Calculated properties

Compound & Symmetry & Case & Functional & Remark & E$_{f}$ [eV] \\
\hline
RhCrTi$_{2}$ & No. 123 & neutral chromium vacancy, supercell size: 32 atoms, reference: pure elements & r²SCAN & - & 1.75 \\
Cs5AgO2Te & P4/mmm & neutral O vacancy, 36-atom cell, from the pure elements & r²SCAN+D4 & - & 3.58 \\
Ba3SbO6 & R-3 & neutral O interstitial, 30-atom cell, from the pure elements & DFT-LDA & doubtful: it includes the strain energy of another functional's geometry & -0.76 \\
Bi$_{2}$Rh$_{3}$S$_{2}$ & No. 199 & neutral bismuth self-interstitial, supercell size: 28 atoms, reference: pure elements & PET-OMat-S (machine-learned potential) & - & 2.62 \\